1. Ca2Ga2GeO7(100) slab in P2_1, #4: r2SCAN+rVV10 surface energy 1.18 J/m²
2. BaAl2Si2(001) slab in I4/mmm, #139: DFT-r2SCAN surface energy 0.57 J/m²
3. InAs2Te(101) slab in P4/mmm, #123: r2SCAN+rVV10 (remark: perhaps lowered by a distortion) surface energy 0.20 J/m²
4. SnPOF7(001) slab in Pbca, #61: r2SCAN+rVV10 surface energy 0.10 J/m²
5. BaWO3(211) slab in Pm-3m, #221: r2SCAN+rVV10 surface energy 1.60 J/m²
6. Ca2Al3Sn in R-3m, (0001) surface: DFT-r2SCAN surface energy 0.77 J/m²
7. A15 Mo3Ir(111) slab: DFT-PBEsol surface energy 3.23 J/m²
8. Mn2FeCr3O8 in R-3m, (01-12) surface: r2SCAN+U surface energy 1.50 J/m²